First-principles data

NH₂/NH₃-terminated AlN(0001), with NH₂ on 3/4 and NH₃ on 1/4 of the topmost Al atoms, bis(acetylacetonato)dicarbonylruthenium adsorbed, cell footprint 1.00 nm² by rev-vdW-DF2//r²SCAN+rVV10 (remark: not checked against measurements; crowded by its periodic images; the polar slab has an unscreened field) -> adsorption energy of the intact molecule, negative when bound -0.64 eV
zinc-blende SiGe (space group F-43m), V_Si defect, an ordered alloy, charge -2, spin 1, about C3v symmetry, nucleus: Ge with 4 Si at 2.40 to 2.42 Å, 4.12 Å from the atom with the most spin, mean of 6 alike by HSE06 (remark: the ground state is unsure) -> ∫(ρ↑ − ρ↓) dV over the atom's Voronoi cell 0.031 electrons, s-projected spin magnetization within the atom's PAW sphere 0.003 electrons, spin-up minus spin-down p occupation in the atom's PAW sphere 0.017 electrons, N_d↑ − N_d↓ in the atom's PAW sphere 0.001 electrons
amorphous InGaZnO4 of low density (4.75 g/cm³), In atom (bonded to 4 O; 3.24 Å from the defect) at interstitial H (charge -1; as H on metal; nearest metals Zn at 1.6 Å, In at 2.1 Å, Zn at 2.1 Å, Ga at 3.0 Å and In at 3.2 Å) by r2SCAN (remark: such values missed their lab check, which had only other elements; a learned potential made the glass; usually not the lowest form at this charge) -> ¹¹⁵In quadrupole coupling C_Q (eQV_zz/h) -324 MHz, asymmetry parameter of the nuclear quadrupole interaction 0.48
amorphous In-Ga-Zn oxide (In:Ga:Zn = 3:1:2), In atom (neighbours O at 2.05, 2.11, 2.18 and 2.28 Å; nearest metal Zn at 2.91 Å; 2.23 Å from the defect) at an O vacancy (charge +1; the missing O was bonded to 2 In and 1 Ga; nearest metals Ga at 1.7 Å, In at 2.2 Å, In at 2.4 Å, Ga at 3.2 Å and Zn at 3.4 Å) by HSE06 on r²SCAN geometries (remark: a learned potential made the glass; it may ionize in a larger cell; this form is never the stable one in HSE06) -> s-projected atomic spin population (PAW sphere) 0.034 electrons, on-site p spin magnetisation within the PAW radius 0.037 electrons, d component of the site-projected spin magnetisation (PAW sphere) 0.019 electrons
Ru(0001) slab with an ordered (2×2) overlayer of O adatoms in threefold hcp positions (¼ monolayer), surface Ru atom (bonded to 9 Ru, and to O of the adsorbate; 1.2 Å below the adsorbate-free surface's top heavy atom) beside intact adsorbed benzaldehyde, 0.99 nm⁻² coverage by r²SCAN on r²SCAN+rVV10 geometries (remark: a bond of the surface opens) -> initial-state Bader charge of Ru (no core hole) 0.25 e, atoms-in-molecules (AIM) charge on Ru with the core vacancy present and its charge counted -0.07 e
gas-phase dissociative ionization e⁻ + StBu → tBu + S⁺ + 2 e⁻, parent molecule: tert-butanethiyl radical by PBE0-D3(BJ)//ωB97X-D3(BJ) (remark: not checked against measurements) -> thermochemical onset at 0 K 13.29 eV
the gas-phase dissociation GaCl2(OiPr) → GaCl2 + OiPr by PBE0-D3(BJ)//ωB97X-D3(BJ) (remark: not checked against measurements) -> bond strength (BDE, 0 K) 3.53 eV
the aqueous cleavage of the Si-N bond of Si(OH)-NH at a corner of the cage Si4(NH)6, whose other corners bear H (a cluster model of silicon nitride) by water (helped by H3PO4), 3 further explicit waters, etchant at 1 mol/L, associative path by LC-ωPBE-D3(BJ)/SMD//B3LYP-D4 (remark: this method missed its lab check) -> relative Gibbs energy of the pre-reactive complex (25 °C, separated reactants as zero) -22.4 kJ mol⁻¹, ΔG_TS1 relative to the sum of the isolated reactants (Si–O bond making, T = 25 °C) 1.7 kJ mol⁻¹, G_rel of the 1st intermediate (adduct, T = 25 °C, referenced to separated reactants) -43.0 kJ mol⁻¹, ΔG of TS2 vs. separated reactants (H transfer, 25 °C) -26.3 kJ mol⁻¹, Gibbs energy ΔG of the 2nd intermediate (addition complex) relative to the infinitely separated reactants at 25 °C -50.5 kJ mol⁻¹, relative Gibbs energy of the third transition state (Si-O bond formation, 25 °C, separated reactants = 0) 1.8 kJ mol⁻¹
amorphous Si3N4 with 4.3 NH2 and 4.3 NH per nm², reaction [C5H9O2]* + HfCl4 → Cl* + [C5H9O2]HfCl3 at a full inhibitor layer of pivalic acid (bound by tBuCOOH + NH2* → C5H9O2* + NH3; 3.4 per nm²), less one molecule per cell,, 1.16 nm² cell by HSE06-D3(BJ)//r²SCAN+rVV10 (remark: not checked against measurements; an unconfirmed saddle; its edge-sharing tetrahedra may be unusually reactive; one patch of a glass that a learned potential made; the slab has a lower form) -> E_TS − E(separated reactants) 0.50 eV, transition-state energy relative to the adsorbed state 1.97 eV
an isolated pair of neutral Sb and W atoms, lowest electronic state found, relative to the separate atoms by scalar-relativistic Hartree-Fock (remark: not checked against measurements; lacks spin-orbit coupling, which matters here) -> interatomic potential at 1.1 Å 196.2 eV, interatomic potential at 1.2 Å 131.4 eV, interatomic potential at 1.3 Å 89.32 eV, interatomic potential at 1.4 Å 60.92 eV, interatomic potential at 1.5 Å 41.23 eV, interatomic potential at 1.6 Å 27.99 eV
isolated Si adatom on Cu(111) by transition-state theory on RPBE with r²SCAN+rVV10's prefactor (remark: the same calculation in r2SCAN+rVV10 missed its lab check on barriers; only a scale, as the barrier is under 3 kT) -> per-path rate constant for hopping in the lowest-barrier direction at 25 °C 4.2e+11 s⁻¹, per-path rate constant for hopping in the lowest-barrier direction at 100 °C 6.4e+11 s⁻¹, per-path rate constant for hopping in the lowest-barrier direction at 250 °C 1.1e+12 s⁻¹, per-path rate constant for hopping in the lowest-barrier direction at 400 °C 1.4e+12 s⁻¹
4H-SiC, Fᵢ-B_C, 4H polytype, charge 0, Cs symmetry, local vibrational mode: the 2nd highest of 2, in a phonon gap by r2SCAN (remark: its lab check passed, but had no case like this) -> Δω_harm (¹¹B→¹⁰B at defect B) 8.3 cm^-1, isotope shift of the harmonic wavenumber (¹³C in place of ¹²C at a nearby C) -7.7 cm-1
rutile GeO₂, Alᵢ defect, chemical potentials referenced to the elemental phases by r²SCAN with HSE06 band edges (remark: a lower state may be missing; an unsure finite-size correction; not checked against measurements) -> energy of defect formation with the Fermi level at the gap centre -2.56 eV, most stable charge state with the Fermi level at midgap 3 e
the reaction CH2OH* → CH2* + OH* on Al-terminated Al3Ta(110) by harmonic transition-state theory on RPBE//rev-vdW-DF2 -> log10 of the forward rate constant in s⁻¹ at 200 °C 7.3, log10 of the forward rate constant in s⁻¹ at 300 °C 8.4, log10 of the forward rate constant in s⁻¹ at 400 °C 9.3, log10 k_b (s⁻¹ per site, unit coverages) at 300 °C -3.6
wurtzite GaN with Ca on 8.33% of the cation sites and Ta on 4.17% of the cation sites, stress-free, one quasi-random Ga42Ca4Ta2N48 cell, single domain by HSE06 (remark: not checked against measurements) -> elastic tensor component C11 312 GPa, elastic tensor component C12 127 GPa, elastic tensor component C13 107 GPa, elastic tensor component C33 314 GPa, elastic tensor component C44 86 GPa
glassy Ga₂O₃, O atom (neighbours Ga at 1.84 Å (which has 4 O), Ga at 1.87 Å (4 O), Ga at 2.08 Å (5 O); 3.33 Å from the defect) at an O vacancy (charge +2; the missing O was bonded to 3 Ga; nearest metals Ga at 2.2 Å, Ga at 2.3 Å, Ga at 2.7 Å, Ga at 3.3 Å and Ga at 3.8 Å) by r²SCAN with a full core hole (remark: such values missed their lab check; a learned potential made the glass) -> defect-induced shift of the same atom's O K-edge onset 0.60 eV, shift of the intensity-weighted mean energy of the O K-edge absorption vs. the same atom with the defect absent -0.17 eV